Simulation summary

K5RbF6 (space group C2/m) / GGA-PBE (remark: doubtful: it includes the strain energy of another functional's geometry) / energy of mixing ΔE_mix (reference states: KF and RbF, both in space group Fm-3m) 4.409 meV per atom